Computed values

amorphous InGaZnO4, Ga atom (bonded to 5 O and 1 H; to 5 O without the defect; 1.84 Å from the defect) at an O vacancy holding two H (charge 0; as two H on metals; the missing O was bonded to 1 In, 1 Ga and 1 Zn; nearest metals Ga at 1.8 Å, Zn at 2.2 Å, In at 2.3 Å, Zn at 2.8 Å and Ga at 3.6 Å) by DFT (r2SCAN) (remark: such values missed their lab check; a learned potential made the glass; includes a lasting rearrangement of the glass) -> gallium-71 quadrupolar coupling C_Q -11.0 MHz, EFG asymmetry parameter η 0.54
amorphous indium gallium zinc oxide with an atomic ratio of In:Ga:Zn = 1:2:1, Ga atom (bonded to 6 O at 1.92 to 2.33 Å), melt-quench model no. 1, without defects by LAK on r2SCAN geometries (remark: such values missed their lab check; a learned potential made the glass) -> gallium-71 quadrupolar coupling C_Q 20.4 MHz
amorphous ternary oxide containing gallium and zinc in a mole ratio of 5 to 1, Ga atom (bonded to 5 O at 1.84 to 2.14 Å), melt-quench model no. 1, without defects by LAK on r2SCAN geometries (remark: such values missed their lab check; a learned potential made the glass; the sign means little, as η is near 1) -> gallium-71 quadrupolar coupling C_Q 15.3 MHz
amorphous indium gallium zinc oxide with an atomic ratio of In:Ga:Zn = 3:1:1, Ga atom (bonded to 4 O at 1.81 to 1.87 Å), melt-quench model no. 2, without defects by r2SCAN with semicore states (remark: such values missed their lab check; a learned potential made the glass) -> gallium-71 quadrupolar coupling C_Q -22.6 MHz